First-principles data

* C15H8OCl4 in #1: HSE06 theoretical VBM–CBM gap 2.99 eV
* Mg4TaNb3N8 in #166: r2SCAN theoretical VBM–CBM gap 0.00 eV
* Na3YTi2Te6 in #12: HSE06 theoretical VBM–CBM gap 0.82 eV
* MgHf2Pd2 in #127: r2SCAN theoretical VBM–CBM gap 0.00 eV
* ordered Ca3As1.5P0.5 in #14: HSE06 theoretical VBM–CBM gap 1.73 eV
* Ca3ReH7 in #194: HSE06 theoretical VBM–CBM gap 2.36 eV
* GaTi2S4 in #227: HSE06 theoretical VBM–CBM gap 0.19 eV
* Hf6IrN4 in Cmcm: HSE06 theoretical VBM–CBM gap 0.00 eV
* TlCe2Se6 in #71: HSE06 theoretical VBM–CBM gap 0.00 eV
* CuRuBr6 in #12: HSE06 theoretical VBM–CBM gap 1.44 eV
* BeAlF5 in #15: HSE06 theoretical VBM–CBM gap 10.67 eV
* MgAlF6 in #225: r2SCAN theoretical VBM–CBM gap 0.00 eV
* Ba2CaTc2N6 in C2/m: HSE06 theoretical VBM–CBM gap 2.69 eV
* BiFe2OsO8 in #65: HSE06 theoretical VBM–CBM gap 0.83 eV
* Na3Pd3In2 in #189: r2SCAN theoretical VBM–CBM gap 0.00 eV
* Li3V5O10 in #2: HSE06 theoretical VBM–CBM gap 2.35 eV
* Cu6NbVTe8 in #111: HSE06 theoretical VBM–CBM gap 1.35 eV
* Fe2NiCuN in #123: HSE06 theoretical VBM–CBM gap 0.00 eV
* ordered ZnSe0.25S0.75 in #215: GW (G₀W₀@r2SCAN) theoretical VBM–CBM gap 3.35 eV
* MnNb4S8 in P63/mmc: HSE06 theoretical VBM–CBM gap 0.00 eV
* C18H14BrNO2 in P-1: r2SCAN+rVV10 theoretical VBM–CBM gap 2.35 eV
* CaYAl3O7 in #35: HSE06 theoretical VBM–CBM gap 5.94 eV
* Bi2AsS2 in #12: GW (G₀W₀@r2SCAN) theoretical VBM–CBM gap 0.76 eV
* Te2S3Cl in #2: HSE06 theoretical VBM–CBM gap 1.69 eV